DFT results

- wurtzite AlN with Ca on 16.7% of the cation sites and Zr on 16.7% of the cation sites, (0001) film at +2% biaxial strain, one quasi-random Al32Ca8Zr8N48 cell, single domain: r2SCAN+rVV10 (remark: not checked against measurements) e33 2.26 C/m², e31 -0.55 C/m², e15 -0.18 C/m², piezoelectric modulus e31,f of a laterally clamped film -1.88 C/m²
- diamond-cubic germanium, platinum at a substitutional site, spin state with total moment 1 μB for defect charge -1 and 0 μB for defect charge -2: DD-r2SCAN (remark: the spin is unsure; such values missed their lab check) structural relaxation energy of the q = -1 state from the atomic positions of the q = -2 state 0.07 eV, HR factor, q = -1, starting at the q = -2 geometry 7.0, ħΩ (charge -1, -1/-2 configuration coordinate) 10 meV, structural relaxation energy of the q = -2 state from the atomic positions of the q = -1 state 0.10 eV, HR factor, q = -2, starting at the q = -1 geometry 12, ħΩ (charge -2, -1/-2 configuration coordinate) 9 meV
- gaseous PtBr, name: platinum monobromide: ωB97X-D3(BJ) platinum–bromine distance 2.338 Å
- amorphous In-Zn-O with In:Zn = 1:1, O atom (bonded to 4 In at 2.15 to 2.45 Å), undefected host, quenched structure no. 2: r²SCAN (remark: such values missed their lab check; a learned potential made the glass) C_Q(¹⁷O) 1.70 MHz, quadrupole asymmetry parameter η 0.84
- the aqueous conversion of [Zn(C6H5O7)(H2O)3]⁻ (octahedral, singlet, ligand bound by 1 alcohol OH and 2 carboxyl O, protonated at coordinated alcohol O) to [Zn(C6H5O7)(H2O)2]⁻ (trigonal bipyramidal, singlet, ligand bound by 1 alcohol OH and 2 carboxyl O, protonated at coordinated alcohol O), balanced by liquid water; ligand, in any protonation state: citrate: r2SCAN-D4/SMD//B3LYP-D4 with no outer waters (remark: not checked against measurements) change in standard Gibbs free energy at 25 °C 9.1 kJ/mol
- cadmium sulphide (CdS) (space group P63mc, hexagonal), substitutional Cl solute on the S site at the (0001) deformation fault (I2), q = +1: r²SCAN (remark: not checked against measurements) dopant segregation energy at the site closest to the fault plane, taken from the side of the polar fault with the lower dopant energy, negative values meaning segregation is favored 0.031 eV, dopant segregation energy at the most favorable site near the fault, taken from the side of the polar fault with the lower dopant energy, negative values meaning segregation is favored 0.003 eV
- glassy InGaZnO4, Ga atom (bonded to 4 O; 3.24 Å from the defect) at an O vacancy holding one H (charge -1; as H on metal; the missing O was bonded to 2 In, 1 Ga and 1 Zn; nearest metals In at 1.6 Å, In at 2.0 Å, Zn at 2.2 Å, Ga at 3.3 Å and Ga at 3.4 Å): r²SCAN (remark: such values missed their lab check; a learned potential made the glass; metals trap two of the electrons, and in HSE06 such forms are almost never as stable as charge +1) quadrupole interaction constant C_Q of the ⁷¹Ga nucleus 25.0 MHz, quadrupole asymmetry parameter η 0.28
- the gas-phase ion-pair formation e⁻ + MgI(NH2) → MgI⁺ + NH2⁻ + e⁻: r2SCAN-D4//ωB97X-D3(BJ) (remark: not checked against measurements) thermochemical reaction threshold ΔE(0 K) 10.28 eV
- surface reaction Mo(CH3)Cl4(ads) + H(ads) → MoCl4(ads) + CH4(ads) on Mo(321): harmonic transition-state theory on optB88-vdW//rev-vdW-DF2 (remark: the same calculation in rev-vdW-DF2 missed its lab check on barriers; the barrier may be far too high, as the path may not begin at the reactant's lowest pose) base-10 logarithm of the per-site forward rate constant in s⁻¹ at 200 °C and unit coverages -3.2, base-10 logarithm of the per-site forward rate constant in s⁻¹ at 300 °C and unit coverages -0.5, base-10 logarithm of the per-site forward rate constant in s⁻¹ at 400 °C and unit coverages 1.4, log10 of the backward rate constant in site⁻¹ s⁻¹ at 300 °C and unit coverages -3.8
- H2SO4 + Si(OH)(NHSiH3)3 → SiH3(NH2) + Si(OH)(NHSiH3)2(OS(O)2(OH)) in aqueous solution, in pure water, 1 M undissociated molecules, continuum solvation only: DLPNO-CCSD(T)/CBS//B3LYP-D4 plus ωB97M-V/SMD solvation (remark: checked against only a few measurements) G(products) − G(reactants) at 25 °C -55.3 kJ/mol
- the gas-phase ligand exchange BBr3 + Al(CH3)3 → BBr2CH3 + Al(CH3)2Br: transition-state theory with Eckart tunneling on PW6B95-D3(BJ)//ωB97X-D3(BJ) (remark: not checked against measurements; overstated, as the saddle lies below the reactants) log10(k_∞/cm³ molecule⁻¹ s⁻¹) at 100 °C -15.3, log10(k_∞/cm³ molecule⁻¹ s⁻¹) at 200 °C -15.1, log10(k_∞/cm³ molecule⁻¹ s⁻¹) at 300 °C -15.0, log10(k_∞/cm³ molecule⁻¹ s⁻¹) at 400 °C -14.9
- tungsten (W) (space group Im-3m, cubic), fully relaxed (112)[-1-11] shear deformation: RPBE shear force per unit deformed area at 1.4% shear strain 2.12 GPa, shear force per unit deformed area at 3.5% shear strain 5.17 GPa, shear force per unit deformed area at 7% shear strain 9.74 GPa, shear force per unit deformed area at 10.5% shear strain 13.4 GPa, shear force per unit deformed area at 14% shear strain 15.9 GPa, shear force per unit deformed area at 17.5% shear strain 16.7 GPa
- amorphous Ga-Zn-O with Ga:Zn = 2:1, O atom (bonded to 2 Ga and 1 Zn; 3.74 Å from the defect) at an O vacancy holding one H (charge +1; as H on metal; the missing O was bonded to 3 Ga; nearest metals Ga at 1.8 Å, Ga at 2.0 Å, Ga at 2.3 Å, Ga at 3.3 Å and Zn at 3.4 Å): LAK on r2SCAN geometries (remark: such values missed their lab check; a learned potential made the glass; the sign means little, as η is near 1) C_Q(¹⁷O) -4.33 MHz
- amorphous Si3N4 with 4.3 NH2 and 4.3 NH per nm², reaction [C5H9O2]* + HfCl4 → Cl* + [C5H9O2]HfCl3 at a full inhibitor layer of pivalic acid (bound by tBuCOOH + NH2* → C5H9O2* + NH3; 3.4 per nm²), less one molecule per cell,, 1.16 nm² cell: ωB97M-V//r2SCAN+rVV10 (remark: not checked against measurements; an unconfirmed saddle; its edge-sharing tetrahedra may be unusually reactive; one patch of a glass that a learned potential made; the slab has a lower form) energy of the transition state with respect to the separated reactants 0.23 eV, E_TS − E_IS, with the adsorbed state as initial state (IS) 1.94 eV
- clean (100)-oriented TiN surface, reaction OctSH → C8H17S* + H* (by S-H scission, with the H going to the surface's N; OctSH = 1-octanethiol), slab cell with a surface area of 1.78 nm²: r2SCAN+rVV10 H–N separation at the saddle point for the bond that forms 1.45 Å, S–H separation at the saddle point for the bond that breaks 1.57 Å, TS imaginary frequency (lower bound) 903 cm⁻¹
- the Si adatom on Si/V-terminated C40 VSi2(11-20), ideal cut, lowest-energy termination: PBEsol (remark: the same calculation in r2SCAN missed its lab check on pure metals' adatoms; this ideal face wouldn't be stable in equilibrium) activation energy for migration along [001] 1.52 eV, activation energy for migration across [001] 0.96 eV